Simulation summary

At the HSE level, the (0001) face of Sr3MnN3 (space group #176) (t_film = 7.8 Å) (remark: doubtful: it includes the strain energy of another functional's geometry) shows a surface energy of 0.63 J/m^2.
According to GAM, the (001) surface of ZrTaSi (space group I4/mmm) (21.9 Å film) (remark: doubtful: it includes the strain energy of another functional's geometry) has a surface energy of 1.94 J/m^2.
At the r2SCAN+D3(BJ)-ATM level, the (010) surface of SrVO3 (space group P21/m) (7.9 Å film) shows a surface energy of 0.83 J/m^2.
According to r²SCAN, the (11-20) surface of YbAl2Si2 (space group P-3m1) (8.3 Å film) has a surface energy of 1.13 J/m^2.
According to r²SCAN, the (110) face of VMoFe2 (space group #123) (t_film = 5.8 Å) (remark: doubtful) has a surface energy of 2.26 J/m^2.
At the HSE level, the (001) face of Au2Pd3Sn2 (space group #12) (t_film = 19.6 Å) (remark: doubtful: it includes the strain energy of another functional's geometry) shows a surface energy of 0.89 J/m^2.
According to r²SCAN, the (100) face of barite-type KBF4 (t_film = 4.3 Å) has a surface energy of 0.19 J/m^2.
According to r2SCAN+rVV10, the (010) face of monoclinic Sr2ScSbO6 (t_film = 5.7 Å) has a surface energy of 1.56 J/m^2.
At the HSE level, the (100) face of Ca2CdSbBi (space group #36) (t_film = 9.3 Å) (remark: doubtful: it includes the strain energy of another functional's geometry) shows a surface energy of 0.76 J/m^2.
According to PET-MAD-S 1.6 (machine-learned potential), the (100) face of Ca2Pd6Sb (space group #12) (t_film = 9.5 Å) has a surface energy of 1.19 J/m^2.
At the vdW-DF3-opt2 level, the (100) face of Zr2Ta2WC5 (space group #12) (t_film = 18.4 Å) (remark: doubtful: it includes the strain energy of another functional's geometry) shows a surface energy of 3.52 J/m^2.
At the optB86b-vdW level, the (101) face of Ni4AgAl5 (space group #123) (t_film = 11.3 Å) (remark: doubtful: it includes the strain energy of another functional's geometry) shows a surface energy of 2.15 J/m^2.